Computed values

Cu3Al on amorphous Al2O3 by r²SCAN (remark: a learned potential made the glass; this method failed a lab check: effective work function on HfO₂) => effective work function 4.13 eV
Zn$_{0.4375}$Cd$_{0.5625}$Se–Cd$_{0.875}$Mg$_{0.125}$S$_{0.875}$Se$_{0.125}$ heterointerface (substrate: Zn$_{0.5}$Cd$_{0.5}$Se(001)) by HSE06 + SOC => electron barrier from the first layer into the second -0.0280 eV, hole barrier from the first layer into the second 0.537 eV, calculated first layer's gap 1.68 eV, calculated second layer's gap 2.19 eV